vdW-DF2 run on CrCo5 (0 1 0) surface (Cm), 3.7 Å film (remark: doubtful: it includes the strain energy of another functional's geometry) finished: surface energy σ = 2.09 J/m²
r2SCAN+SOC run on Ta3AsP2 (P-6m2), (11-20) surface, 6.6 Å film (remark: doubtful: it includes the strain energy of another functional's geometry) finished: surface energy σ = 2.41 J/m²
PBEsol run on Zr2Rh2Ag (P4/mbm), (100) surface, 3.7 Å film finished: surface energy σ = 2.00 J/m²
r2SCAN run on GaAl2PSb2 (1 0 0) surface (Imm2), 4.2 Å film finished: surface energy σ = 0.53 J/m²
PET-MAD-S 1.6 (machine-learned potential) run on Mg6AuGa (1 0 0) surface (I4/mmm), 4.9 Å film finished: surface energy σ = 0.69 J/m²
LDA run on LaNiRuGe2 (1 0 0) surface (I-4m2), 8.1 Å film (remark: doubtful: it includes the strain energy of another functional's geometry) finished: surface energy σ = 1.61 J/m²
HSE06 run on AuAg5 (1 1 0) surface (P4/mmm), 8.1 Å film (remark: doubtful: it includes the strain energy of another functional's geometry) finished: surface energy σ = 0.86 J/m²
PET-OMat-S (machine-learned potential) run on PtNi2Ge4 (0001) surface (R-3m), 16.9 Å film finished: surface energy σ = 1.06 J/m²
r2SCAN+SOC run on In10Sn4Bi (1 0 0) surface (I4/m), 11.2 Å film (remark: doubtful: it includes the strain energy of another functional's geometry) finished: surface energy σ = 0.34 J/m²
r2SCAN+SOC run on TaAu5 (1 0 0) surface (C2/m), 6.0 Å film (remark: doubtful: it includes the strain energy of another functional's geometry) finished: surface energy σ = 1.07 J/m²
HSE12s run on SrMgZn2Ge2 (11-20) surface (P-3m1), 8.6 Å film (remark: doubtful: it includes the strain energy of another functional's geometry) finished: surface energy σ = 0.62 J/m²
PBEsol run on V3Ru5 (1 0 0) surface (Pbam), 13.0 Å film finished: surface energy σ = 3.30 J/m²